Computed values

Formula & Symmetry & System & Functional & Surface energy [J m⁻²] \\
\hline
ThOsB$_{4}$(110) slab & No. 65 & - & r2SCAN+rVV10 & 2.70 \\
Hg$_{3}$BeSe$_{4}$(110) slab & No. 215 & - & r2SCAN+rVV10 & 0.36 \\
La$_{2}$IrCu$_{3}$(001) slab & No. 59 & - & DFT-r2SCAN & 1.14 \\
K8NaAg7Bi8Cl40 & C2 & (100) surface & DFT-r2SCAN & 0.18 \\
Sr2(O2)F2 & C2/m & (001) surface & DFT-r2SCAN & 0.46 \\
Bi8Se3 & R-3m & (0001) surface & rev-vdW-DF2 & 0.26 \\
RbInTe2 & I4/mcm & (100) surface & DFT-r2SCAN & 0.19 \\
Ce$_{5}$Zr$_{3}$O$_{16}$(110) slab & No. 21 & - & r2SCAN+rVV10 & 1.51 \\